Computed values

## Al(hfac)Cl adsorbed on Al/Cu-terminated η2-CuAl(001) (axes b < c < a), hfac: hexafluoroacetylacetonate
RPBE//rev-vdW-DF2 results
remark: the same calculation in rev-vdW-DF2 missed its lab check
formation energy, reference states Al(s), HCl(g), H2O(g), CH4(g), HF(g) and H2(g): 7.68 eV

## aqueous conversion of [Bi(SO4)2(H2O)6]⁻ (distorted dodecahedral, singlet, ligand bound by 2 sulfuryl O) to [Bi(SO4)2(H2O)5]⁻ (square antiprismatic, singlet, ligand bound by 3 sulfuryl O), balanced by liquid water; ligand, in any protonation state: sulfate
r2SCAN-D4/SMD//B3LYP-D4 with no outer waters results
remark: not checked against measurements
Gibbs energy change under standard-state conditions at 25 °C: 6.1 kJ mol⁻¹

## amorphous indium gallium zinc oxide with an atomic ratio of In:Ga:Zn = 3:2:1, Ga atom (bonded to 4 O at 1.82 to 1.85 Å), melt-quench model no. 6, without defects
HSE06 on r2SCAN geometries results
remark: such values missed their lab check; a learned potential made the glass
C_Q (e²qQ/h) of ⁷¹Ga: 16.5 MHz

## Al_6 adsorbed on TMS-functionalized α-cristobalite SiO2(101) (2.4 O-TMS and 2.4 OH groups per nm²)
r2SCAN+rVV10 results
remark: this method missed its lab check; reactions weren't searched for, so a lower one may exist
relative energy of the surface-bond-cleaving geometry versus the lowest-lying intact geometry: -3.70 eV

## rearranged form of bare β-Si3N4(0001), one impact of a neutral 15 eV Ar atom, incident along the normal, aimed at a point 0.1 Å from the highest atom, which is N, on a line that passes 0.10 Å from N at the top and 1.47 Å from Si 0.6 Å below the top, slab at 0 K
r2SCAN molecular dynamics results
remark: one trajectory, not a mean
residual kinetic energy of the retained atoms when the run ends at 224 fs: 2.14 eV
potential energy change at the end of the simulation (224 fs): 3.11 eV
final energy loss to the surrounding solid through damping after 224 fs: 5.33 eV

## reaction CH4* → CH3* + H* on Co/Si-terminated CoSi(100) precovered with 6.8 CH3 per nm², surface cell area 1.17 nm²
harmonic transition-state theory on r2SCAN+rVV10//rev-vdW-DF2 results
remark: the same calculation in rev-vdW-DF2 missed its lab check on clean surfaces' barriers; the slab's lower magnetic state isn't used
log10(kf/s⁻¹) at 200 °C: 0.2
log10(kf/s⁻¹) at 300 °C: 1.9
log10(kf/s⁻¹) at 400 °C: 3.1
log10 of the reactive sticking coefficient at 300 °C, neglecting site blocking by the layer: -9.7

## dissociation of gaseous Co(OAc)3 into Co(OAc)2 and OAc
r2SCAN-D4//ωB97X-D3(BJ) results
remark: not checked against measurements
bond dissociation energy at 0 K: 2.67 eV

## reaction CH* → C* + H* on Al-terminated NiAl(100)
RPBE//rev-vdW-DF2 results
remark: not checked against measurements
reaction energy relative to isolated adsorbed species, without coadsorbate interactions: 0.04 eV

## WZ AlN(0001) between (0001)-oriented ruthenium plates with no voltage across them, 8 cation planes thick, hcp Ru strained to fit the film, abrupt single-domain model, with 1/3 N removed for each outermost cation at its top interface, polarized away from the top interface
PBEsol on r2SCAN+rVV10 geometries results
remark: not checked against measurements
electric field across the film thickness (negative when opposing the polarisation): 4.4 MV/cm

## Sb on Nb's site in amorphous Ni60Nb40, mean over sites
r²SCAN results
remark: this method missed its lab check; a learned potential made the glass; only 1 site gave a value; sites were chosen for an easy hop of the host's atom
ΔQ relative to Nb self-diffusion (ΔEm − Eb, vacancy mechanism, Eb > 0 for attraction): -0.34 eV

## layered hexagonal (held flat) GaN with Zn on 16.7% of the cation sites and Ge on 16.7% of the cation sites, stress-free, one quasi-random Ga32Zn8Ge8N48 cell
HSE06 on r2SCAN+rVV10 geometries results
remark: not checked against measurements
total energy relative to the wurtzite structure: 463.3 meV per formula unit

## amorphous indium-zinc oxide (1:5 In:Zn), O atom (bonded to 4 Zn; 2.47 Å from the defect) at an O vacancy with one H 2.2 Å away (charge -1; as H on metal; the missing O was bonded to 4 Zn; the metals nearest to the vacant site are Zn at 1.6 Å, Zn at 1.6 Å, Zn at 1.9 Å, Zn at 2.3 Å and Zn at 3.4 Å)
r²SCAN results
remark: not checked against measurements; a learned potential made the glass; it may ionize in a larger cell; metals trap two of the electrons, and in HSE06 such forms are almost never as stable as charge +1; without the cell's charged background, about 0.2 eV higher per unit of positive charge; with the core hole its sign may differ
ΔEB(O 1s, initial state) with respect to the pristine-film O average: -0.06 eV
initial-state contribution to the O 1s binding energy shift, referenced to the same atom with no defect present: -0.19 eV

## polar orthorhombic (Pca21) HfO2 with Sc on 6.25% of the cation sites and compensating vacancies on 1.56% of the O sites, (111) film at +3% biaxial strain, one quasi-random Hf30Sc2O63 cell, uniform polarization reversal with oxygen crossing the cation planes, through Pbcm
r2SCAN+rVV10 results
remark: not checked against measurements
polarisation switching barrier: 183.6 meV per formula unit
total energy change on polarization reversal with the dopant configuration frozen: -5.4 meV per formula unit
spontaneous polarization Ps (half the switched charge along c): 74.0 μC cm⁻²
spontaneous polarization along the film normal: 41.5 μC cm⁻²

## surface reaction (CH3)3CNH2_ads → CH3C(CH2)(CH3)NH2_ads + H_ads on Mo(110) with 10.7 × 10¹⁴ cm⁻² of preadsorbed CO, surface cell area 1.12 nm²
harmonic transition-state theory on rev-vdW-DF2 results
remark: this method missed its lab check on clean surfaces' barriers; may be too fast, as any rise to the separated fragments isn't counted
log10(kf/s⁻¹) at 200 °C: 3.4
log10(kf/s⁻¹) at 300 °C: 4.5
log10(kf/s⁻¹) at 400 °C: 5.2

## initial complex formed between Ti(CH3O)3I and CH3OH in the gas phase before protolytic cleavage to Ti(CH3O)4 and HI, spin multiplicity 1
ωB97M-V//ωB97X-D3(BJ) results
remark: not checked against measurements
298 K enthalpy referenced to the isolated reactants: -48.0 kJ mol⁻¹

## reaction Co(iPr-amd)2* → Co(iPr-amd)* + iPr-amd* on Si-terminated CoSi2(111) precovered with 6.1 H per nm², 1.49 nm² cell, iPr-amd: N,N'-diisopropylacetamidinate
harmonic transition-state theory on RPBE//rev-vdW-DF2 results
remark: the barrier may be far too high, as the path may not begin at the reactant's lowest pose; a lower path may have been missed; may be too fast, as any rise to the separated fragments isn't counted; may be bound too weakly, as this method favours another spin; the reactant is unbound in this method, so this means little
log10(kf/s⁻¹) at 200 °C: 2.2
log10(kf/s⁻¹) at 300 °C: 3.9
log10(kf/s⁻¹) at 400 °C: 5.1

## bare Rh(111) surface, band of the Rh-C stretch of CH3 bonded to Al and Rh (one mode per cell) at the reacting site after the step AlMe3 → AlMe2* + Me*, cell area 1.0 nm²
r2SCAN+rVV10 results
remark: the product may have lower forms
mean bond length ⟨r⟩ of the stretching bonds: 2.168 angstrom
bond-projected interatomic force constant in Cartesian coordinates: 5.1 eV/Å²

## first activated complex in the rupture of the In-As bond of the InAs model cluster In(OH)2(H2O)-AsH2 by H2O in aqueous medium, no further explicit waters, etchant at 1 mol/L, hydrolysis; at this point: 2 H transfers
B3LYP-D4/C-PCM results
d(In–As) for the bond to the leaving group: 2.602 angstrom
magnitude of the imaginary vibrational frequency: 1196 cm-1

## the aqueous cleavage of the Si-N bond of Si(NH2)3-NH2 (a cluster model of silicon nitride) by H3PO4, 1 further explicit water, etchant at 1 mol/L, associative path
LC-ωPBE-D3(BJ)/SMD//B3LYP-D4 results
remark: this method missed its lab check; the change with temperature is unreliable; ωB97M-V's Si-N barriers are far below those from measured etch rates
decadic logarithm of the Eyring–Polanyi rate per bond in s⁻¹ at 80 °C with etchant at 1 mol dm⁻³: 6.4
decadic logarithm of the Eyring–Polanyi rate per bond in s⁻¹ at 160 °C with etchant at 1 mol dm⁻³: 8.1

## diamond cubic Si, selenium–gallium complex (Se_Si–Ga_Si), total magnetic moment 0 μB for q = +1 and 1 μB for q = 0
HSE results
E(0/1+) - E_VBM: 0.96 eV
E_CBM - E(0/1+): 0.18 eV

## sublimation 1/3 Al3(C5Me5)3H6(s) → AlC10H17(g), molecular crystal, space group Pna21, 4 formula units per primitive cell
r2SCAN+rVV10//rev-vdW-DF2 results
remark: the same calculation in rev-vdW-DF2 missed its lab check on differences between like compounds
static energy of sublimation ΔE_sub, phonons and molecular vibrations excluded: 130.1 kJ mol⁻¹
Δ_subH at 298 K (approximated by static Δ_subE − 2RT): 125.1 kJ mol⁻¹

## amorphous InGaZnO4 with 6.9 OH per nm², surface Ga atom (bonded to 3 O, and to N of the adsorbate; 0.9 Å below the adsorbate-free surface's top heavy atom) beside the adsorbed product of the step O-H* + O-W(NtBu)2(NMe2)* → (O)2W(NtBu)2* + HNMe2 (earlier: W(NtBu)2(NMe2)2 binds at O-H and loses NMe2 as HNMe2), coverage 0.86 per nm²
PBEsol ΔSCF on r2SCAN+rVV10 geometries results
remark: its lab check passed, but had no case like this; one small patch, and a learned potential made the glass; the surface is metastable, as it has a lower form; its calibration, in a metal, may not carry over; the product may have lower forms
Ga 2p3/2 core ionization energy (relative to the vacuum level of the surface with no adsorbate, calibrated using one experimental peak): 1121.96 eV

## aniline adsorbed on bare 4H-SiC(11-20), coverage 0.93 per nm², intact
r2SCAN+rVV10 results
shortest N(adsorbate)-Si(surface) bond length: 1.98 angstrom
shortest C(adsorbate)-Si(surface) bond length: 1.88 angstrom
shortest adsorbate C–surface C bond length: 1.58 angstrom
largest change in C-C bond length on adsorption: 0.206 angstrom
largest change in C-N bond length on adsorption: 0.163 angstrom
largest change in N-H bond length on adsorption: 0.031 angstrom

## O3 adsorbed on the unterminated zinc blende ZnS(110) surface, molecularly adsorbed at 0.82 per nm²
r2SCAN+rVV10 results
remark: at best metastable, as a reacted form is lower in r2SCAN+rVV10
shortest O(adsorbate)-Zn(surface) bond length: 2.06 angstrom
largest change in O-O bond length on adsorption: 0.073 angstrom